Computed values

Formula; Symmetry; Method; Volume [Å³ per atom]
CaGa₃Al; I4mm, no. 107; r²SCAN; 20.2
Ca₆ScS₈; Fm3̄m, no. 225; r²SCAN; 24.0
CsPuIrO₆; C2/m, no. 12; r2SCAN+U; 16.9
Cs₂FeTiS₄; Fddd, no. 70; r2SCAN+rVV10; 30.0